{"compound": "Tl3PmAc2Se6", "space_group": "C2/m", "method": "r²SCAN+rVV10 shifted to the HSE06 gap", "remark": "4f levels left out", "theoretical onset energy in excess of the band gap Eg [eV]": 0.67, "photon energy at which the direct absorption coefficient reaches 10 μm⁻¹ [eV]": 3.50, "optical absorption coefficient for vertical transitions at a wavelength of 589 nm [per μm]": 0.00, "ideal PCE at 0.5 μm absorber thickness (direct transitions only) [%]": 7.2}
{"compound": "Sr2AuRhO6", "space_group": "C2/m", "method": "r²SCAN shifted to the HSE06 gap", "theoretical onset energy in excess of the band gap Eg [eV]": 0.11, "photon energy at which the direct absorption coefficient reaches 10 μm⁻¹ [eV]": 2.72, "optical absorption coefficient for vertical transitions at a wavelength of 589 nm [per μm]": 3.8, "ideal PCE at 0.5 μm absorber thickness (direct transitions only) [%]": 25.7}
{"compound": "Rb2TeS2", "space_group": "Cmc2_1", "method": "r²SCAN+rVV10 shifted to the HSE06 gap", "theoretical onset energy in excess of the band gap Eg [eV]": 0.08, "photon energy at which the direct absorption coefficient reaches 10 μm⁻¹ [eV]": 2.54, "optical absorption coefficient for vertical transitions at a wavelength of 589 nm [per μm]": 2.1, "ideal PCE at 0.5 μm absorber thickness (direct transitions only) [%]": 21.0}
{"compound": "Cs2PuO4", "space_group": "I4/mmm", "method": "r²SCAN shifted to the HSE06 gap", "theoretical onset energy in excess of the band gap Eg [eV]": 1.07, "photon energy at which the direct absorption coefficient reaches 10 μm⁻¹ [eV]": 3.64, "optical absorption coefficient for vertical transitions at a wavelength of 589 nm [per μm]": 0.00, "ideal PCE at 0.5 μm absorber thickness (direct transitions only) [%]": 0.7}
{"compound": "SbAsTeSe2", "space_group": "R3m", "method": "r²SCAN shifted to the HSE06 gap+SOC", "theoretical onset energy in excess of the band gap Eg [eV]": 0.27, "photon energy at which the direct absorption coefficient reaches 10 μm⁻¹ [eV]": 1.07, "optical absorption coefficient for vertical transitions at a wavelength of 589 nm [per μm]": 73, "ideal PCE at 0.5 μm absorber thickness (direct transitions only) [%]": 6.1}
{"compound": "BiIrCl6", "space_group": "C2", "method": "r²SCAN shifted to the HSE06 gap+SOC", "theoretical onset energy in excess of the band gap Eg [eV]": 0.11, "photon energy at which the direct absorption coefficient reaches 10 μm⁻¹ [eV]": 2.76, "optical absorption coefficient for vertical transitions at a wavelength of 589 nm [per μm]": 0.00, "ideal PCE at 0.5 μm absorber thickness (direct transitions only) [%]": 9.0}
{"compound": "SmYGeI2", "space_group": "P3m1", "method": "r²SCAN+rVV10 shifted to the HSE06 gap", "remark": "4f levels left out", "theoretical onset energy in excess of the band gap Eg [eV]": 0.40, "photon energy at which the direct absorption coefficient reaches 10 μm⁻¹ [eV]": 0.93, "optical absorption coefficient for vertical transitions at a wavelength of 589 nm [per μm]": 28, "ideal PCE at 0.5 μm absorber thickness (direct transitions only) [%]": 9.9}
{"compound": "K3Cu3P2", "space_group": "R-3m", "method": "r²SCAN shifted to the HSE06 gap", "theoretical onset energy in excess of the band gap Eg [eV]": 0.02, "photon energy at which the direct absorption coefficient reaches 10 μm⁻¹ [eV]": 2.40, "optical absorption coefficient for vertical transitions at a wavelength of 589 nm [per μm]": 1.1, "ideal PCE at 0.5 μm absorber thickness (direct transitions only) [%]": 20.4}
{"compound": "GeP2", "space_group": "Pbam", "method": "r²SCAN+rVV10 shifted to the HSE06 gap", "theoretical onset energy in excess of the band gap Eg [eV]": 0.21, "photon energy at which the direct absorption coefficient reaches 10 μm⁻¹ [eV]": 2.91, "optical absorption coefficient for vertical transitions at a wavelength of 589 nm [per μm]": 2.7, "ideal PCE at 0.5 μm absorber thickness (direct transitions only) [%]": 23.8}
{"compound": "Ca3GdSb3", "space_group": "Cc", "method": "r²SCAN+rVV10 shifted to the HSE06 gap", "theoretical onset energy in excess of the band gap Eg [eV]": 0.36, "photon energy at which the direct absorption coefficient reaches 10 μm⁻¹ [eV]": 1.59, "optical absorption coefficient for vertical transitions at a wavelength of 589 nm [per μm]": 29, "ideal PCE at 0.5 μm absorber thickness (direct transitions only) [%]": 20.7}
{"compound": "La3CrWO6S3", "space_group": "P6_3/m", "method": "r²SCAN shifted to the HSE06 gap", "theoretical onset energy in excess of the band gap Eg [eV]": 0.05, "photon energy at which the direct absorption coefficient reaches 10 μm⁻¹ [eV]": 3.29, "optical absorption coefficient for vertical transitions at a wavelength of 589 nm [per μm]": 0.00, "ideal PCE at 0.5 μm absorber thickness (direct transitions only) [%]": 8.5}
{"compound": "Rb3Se2S", "space_group": "P-62m", "method": "r²SCAN+rVV10 shifted to the HSE06 gap", "theoretical onset energy in excess of the band gap Eg [eV]": 1.98, "photon energy at which the direct absorption coefficient reaches 10 μm⁻¹ [eV]": 4.59, "optical absorption coefficient for vertical transitions at a wavelength of 589 nm [per μm]": 0.00, "ideal PCE at 0.5 μm absorber thickness (direct transitions only) [%]": 6.4}
{"compound": "CsMn2SnCl8", "space_group": "P-3", "method": "r²SCAN+U+rVV10 shifted to the HSE06 gap", "theoretical onset energy in excess of the band gap Eg [eV]": 1.25, "photon energy at which the direct absorption coefficient reaches 10 μm⁻¹ [eV]": 2.57, "optical absorption coefficient for vertical transitions at a wavelength of 589 nm [per μm]": 0.43, "ideal PCE at 0.5 μm absorber thickness (direct transitions only) [%]": 6.2}
{"compound": "CsAmI3", "space_group": "Cmcm", "method": "r²SCAN+rVV10 shifted to the HSE06 gap", "theoretical onset energy in excess of the band gap Eg [eV]": 0.07, "photon energy at which the direct absorption coefficient reaches 10 μm⁻¹ [eV]": 3.20, "optical absorption coefficient for vertical transitions at a wavelength of 589 nm [per μm]": 0.30, "ideal PCE at 0.5 μm absorber thickness (direct transitions only) [%]": 19.0}
{"compound": "Ce2N2Te", "space_group": "I4/mmm", "method": "r²SCAN shifted to the HSE06 gap", "theoretical onset energy in excess of the band gap Eg [eV]": 0.09, "photon energy at which the direct absorption coefficient reaches 10 μm⁻¹ [eV]": 1.72, "optical absorption coefficient for vertical transitions at a wavelength of 589 nm [per μm]": 25, "ideal PCE at 0.5 μm absorber thickness (direct transitions only) [%]": 29.8}
{"compound": "Rb3Dy3HfSe8", "space_group": "R-3m", "method": "r²SCAN+rVV10 shifted to the HSE06 gap", "remark": "4f levels left out", "theoretical onset energy in excess of the band gap Eg [eV]": 0.41, "photon energy at which the direct absorption coefficient reaches 10 μm⁻¹ [eV]": 3.29, "optical absorption coefficient for vertical transitions at a wavelength of 589 nm [per μm]": 0.00, "ideal PCE at 0.5 μm absorber thickness (direct transitions only) [%]": 8.7}
{"compound": "KIn2PuI6", "space_group": "R3", "method": "r²SCAN+rVV10 shifted to the HSE06 gap", "theoretical onset energy in excess of the band gap Eg [eV]": 0.22, "photon energy at which the direct absorption coefficient reaches 10 μm⁻¹ [eV]": 4.17, "optical absorption coefficient for vertical transitions at a wavelength of 589 nm [per μm]": 0.31, "ideal PCE at 0.5 μm absorber thickness (direct transitions only) [%]": 14.1}
{"compound": "Ba3Mn2IrO9", "space_group": "R-3m", "method": "r²SCAN+U shifted to the HSE06 gap", "theoretical onset energy in excess of the band gap Eg [eV]": 0.17, "photon energy at which the direct absorption coefficient reaches 10 μm⁻¹ [eV]": 2.17, "optical absorption coefficient for vertical transitions at a wavelength of 589 nm [per μm]": 2.1, "ideal PCE at 0.5 μm absorber thickness (direct transitions only) [%]": 24.4}
{"compound": "Ca6Al3Si8N18", "space_group": "P1", "method": "r²SCAN shifted to the HSE06 gap", "theoretical onset energy in excess of the band gap Eg [eV]": 0.04, "photon energy at which the direct absorption coefficient reaches 10 μm⁻¹ [eV]": 1.63, "optical absorption coefficient for vertical transitions at a wavelength of 589 nm [per μm]": 2.1, "ideal PCE at 0.5 μm absorber thickness (direct transitions only) [%]": 28.2}
{"compound": "BaLa2H8", "space_group": "Immm", "method": "r²SCAN shifted to the HSE06 gap", "theoretical onset energy in excess of the band gap Eg [eV]": 0.60, "photon energy at which the direct absorption coefficient reaches 10 μm⁻¹ [eV]": 3.13, "optical absorption coefficient for vertical transitions at a wavelength of 589 nm [per μm]": 0.00, "ideal PCE at 0.5 μm absorber thickness (direct transitions only) [%]": 4.1}
{"compound": "BaCa2OsO6(O2)", "space_group": "P-1", "method": "r²SCAN shifted to the HSE06 gap", "theoretical onset energy in excess of the band gap Eg [eV]": 0.35, "photon energy at which the direct absorption coefficient reaches 10 μm⁻¹ [eV]": 2.12, "optical absorption coefficient for vertical transitions at a wavelength of 589 nm [per μm]": 9.6, "ideal PCE at 0.5 μm absorber thickness (direct transitions only) [%]": 22.7}
{"compound": "BaAg2SiSeS3", "space_group": "Cm", "method": "r²SCAN shifted to the HSE06 gap", "theoretical onset energy in excess of the band gap Eg [eV]": 1.22, "photon energy at which the direct absorption coefficient reaches 10 μm⁻¹ [eV]": 3.52, "optical absorption coefficient for vertical transitions at a wavelength of 589 nm [per μm]": 0.00, "ideal PCE at 0.5 μm absorber thickness (direct transitions only) [%]": 2.6}
{"compound": "Na2HgZrSe4", "space_group": "P2/m", "method": "r²SCAN+rVV10 shifted to the HSE06 gap", "theoretical onset energy in excess of the band gap Eg [eV]": 0.23, "photon energy at which the direct absorption coefficient reaches 10 μm⁻¹ [eV]": 1.93, "optical absorption coefficient for vertical transitions at a wavelength of 589 nm [per μm]": 22, "ideal PCE at 0.5 μm absorber thickness (direct transitions only) [%]": 17.5}
{"compound": "C15H10ClNO2", "space_group": "P-1", "method": "r²SCAN+rVV10 shifted to the HSE06 gap", "theoretical onset energy in excess of the band gap Eg [eV]": 0.01, "photon energy at which the direct absorption coefficient reaches 10 μm⁻¹ [eV]": 3.77, "optical absorption coefficient for vertical transitions at a wavelength of 589 nm [per μm]": 0.00, "ideal PCE at 0.5 μm absorber thickness (direct transitions only) [%]": 10.1}
{"compound": "K4Au2BiSb", "space_group": "Amm2", "method": "r²SCAN+rVV10 shifted to the HSE06 gap", "theoretical onset energy in excess of the band gap Eg [eV]": 0.37, "photon energy at which the direct absorption coefficient reaches 10 μm⁻¹ [eV]": 2.24, "optical absorption coefficient for vertical transitions at a wavelength of 589 nm [per μm]": 4.1, "ideal PCE at 0.5 μm absorber thickness (direct transitions only) [%]": 21.1}
{"compound": "Cs2AgAlSb2", "space_group": "Ibam", "method": "r²SCAN+rVV10 shifted to the HSE06 gap", "theoretical onset energy in excess of the band gap Eg [eV]": 0.72, "photon energy at which the direct absorption coefficient reaches 10 μm⁻¹ [eV]": 1.90, "optical absorption coefficient for vertical transitions at a wavelength of 589 nm [per μm]": 12, "ideal PCE at 0.5 μm absorber thickness (direct transitions only) [%]": 11.7}
{"compound": "RbTl2TaBr8", "space_group": "P2/m", "method": "r²SCAN+rVV10 shifted to the HSE06 gap", "theoretical onset energy in excess of the band gap Eg [eV]": 0.06, "photon energy at which the direct absorption coefficient reaches 10 μm⁻¹ [eV]": 1.97, "optical absorption coefficient for vertical transitions at a wavelength of 589 nm [per μm]": 15, "ideal PCE at 0.5 μm absorber thickness (direct transitions only) [%]": 26.6}
{"compound": "Na2CdTe2", "space_group": "Ibam", "method": "r²SCAN+rVV10 shifted to the HSE06 gap", "theoretical onset energy in excess of the band gap Eg [eV]": 0.10, "photon energy at which the direct absorption coefficient reaches 10 μm⁻¹ [eV]": 3.01, "optical absorption coefficient for vertical transitions at a wavelength of 589 nm [per μm]": 0.00, "ideal PCE at 0.5 μm absorber thickness (direct transitions only) [%]": 15.2}
{"compound": "Na3Y3MoO8", "space_group": "C2/m", "method": "r²SCAN+U shifted to the HSE06 gap", "theoretical onset energy in excess of the band gap Eg [eV]": 1.82, "photon energy at which the direct absorption coefficient reaches 10 μm⁻¹ [eV]": 4.12, "optical absorption coefficient for vertical transitions at a wavelength of 589 nm [per μm]": 0.062, "ideal PCE at 0.5 μm absorber thickness (direct transitions only) [%]": 1.0}
{"compound": "Rb3EuSb2O6", "space_group": "P-3m1", "method": "r²SCAN shifted to the HSE06 gap", "theoretical onset energy in excess of the band gap Eg [eV]": 0.27, "photon energy at which the direct absorption coefficient reaches 10 μm⁻¹ [eV]": 2.81, "optical absorption coefficient for vertical transitions at a wavelength of 589 nm [per μm]": 0.00, "ideal PCE at 0.5 μm absorber thickness (direct transitions only) [%]": 6.1}
{"compound": "ScP5", "space_group": "P21/m", "method": "r²SCAN shifted to the HSE06 gap", "theoretical onset energy in excess of the band gap Eg [eV]": 0.49, "photon energy at which the direct absorption coefficient reaches 10 μm⁻¹ [eV]": 2.01, "optical absorption coefficient for vertical transitions at a wavelength of 589 nm [per μm]": 12, "ideal PCE at 0.5 μm absorber thickness (direct transitions only) [%]": 15.9}
{"compound": "C7H8Br2", "space_group": "P-1", "method": "r²SCAN+rVV10 shifted to the HSE06 gap", "theoretical onset energy in excess of the band gap Eg [eV]": 0.12, "photon energy at which the direct absorption coefficient reaches 10 μm⁻¹ [eV]": 2.91, "optical absorption coefficient for vertical transitions at a wavelength of 589 nm [per μm]": 0.00, "ideal PCE at 0.5 μm absorber thickness (direct transitions only) [%]": 6.5}